1. SnVO4 (Cmmm, orthorhombic): Boltzmann equation in r2SCAN+U (remark: without scattering by spins) κ_lat anisotropy ratio (max/min) at room temperature from BTE calculations using r2SCAN with a Hubbard U correction 1.73, r2SCAN+U BTE phonon thermal conductivity κph in the direction of poorest heat conduction at room temperature 16.27 W/(m·K), isotropically averaged lattice contribution to the thermal conductivity at room temperature (DFT+U, r2SCAN functional) 22.31 W/(m·K)
2. Mn5(AsO4)3Cl (P63/m, hexagonal): Boltzmann equation in r2SCAN+U (remark: without scattering by spins) κ_lat anisotropy ratio (max/min) at room temperature from BTE calculations using r2SCAN with a Hubbard U correction 1.71, r2SCAN+U BTE phonon thermal conductivity κph in the direction of poorest heat conduction at room temperature 2.14 W/(m·K), isotropically averaged lattice contribution to the thermal conductivity at room temperature (DFT+U, r2SCAN functional) 2.65 W/(m·K)
3. Ba4Mn3O10 (Cmce, orthorhombic): Boltzmann equation in r2SCAN+U (remark: without scattering by spins) κ_lat anisotropy ratio (max/min) at room temperature from BTE calculations using r2SCAN with a Hubbard U correction 1.69, lattice thermal conductivity along the least conductive direction at room temperature (r2SCAN+U) 2.27 W/(m·K), directionally averaged κL at room temperature (BTE, r2SCAN+U) 3.00 W/(m·K)
4. Co2(CO3)(OH)2 (P21/c, monoclinic): Boltzmann equation in r2SCAN+U (remark: without scattering by spins) κ_lat anisotropy ratio (max/min) at room temperature from BTE calculations using r2SCAN with a Hubbard U correction 2.61, r2SCAN+U BTE phonon thermal conductivity κph in the direction of poorest heat conduction at room temperature 2.85 W/(m·K), r2SCAN+U direction-averaged lattice thermal conductivity κL for 50 nm grains at room temperature 3.1 W/(m·K)
5. spinel Ni2GeO4: Boltzmann equation in r2SCAN+U (remark: without scattering by spins) κ_lat anisotropy ratio (max/min) at room temperature from BTE calculations using r2SCAN with a Hubbard U correction 1.00, r2SCAN+U BTE phonon thermal conductivity κph in the direction of poorest heat conduction at room temperature 37.13 W/(m·K), directionally averaged κL at room temperature (BTE, r2SCAN+U) 37.13 W/(m·K), r2SCAN+U direction-averaged lattice thermal conductivity κL for 20 nm grains at room temperature 7.85 W/(m·K)
6. HfWO4 (I41/amd, tetragonal): Boltzmann equation in r2SCAN+U (remark: without scattering by spins) κ_lat anisotropy ratio (max/min) at room temperature from BTE calculations using r2SCAN with a Hubbard U correction 1.04, r2SCAN+U BTE phonon thermal conductivity κph in the direction of poorest heat conduction at room temperature 14.63 W/(m·K), directionally averaged κL at room temperature (BTE, r2SCAN+U) 15.02 W/(m·K), r2SCAN+U direction-averaged lattice thermal conductivity κL for 20 nm grains at room temperature 7.81 W/(m·K)
7. Cd3CoFe8O16 (P-4m2, tetragonal): Boltzmann equation in r2SCAN+U (remark: without scattering by spins) κ_lat anisotropy ratio (max/min) at room temperature from BTE calculations using r2SCAN with a Hubbard U correction 1.01, r2SCAN+U BTE phonon thermal conductivity κph in the direction of poorest heat conduction at room temperature 8.13 W/(m·K), isotropically averaged lattice contribution to the thermal conductivity at room temperature (DFT+U, r2SCAN functional) 8.20 W/(m·K)
8. HgFe2O4 (Fd-3m, cubic): Boltzmann equation in r2SCAN+U (remark: without scattering by spins) κ_lat anisotropy ratio (max/min) at room temperature from BTE calculations using r2SCAN with a Hubbard U correction 1.00, r2SCAN+U BTE phonon thermal conductivity κph in the direction of poorest heat conduction at room temperature 3.87 W/(m·K), isotropically averaged lattice contribution to the thermal conductivity at room temperature (DFT+U, r2SCAN functional) 3.90 W/(m·K)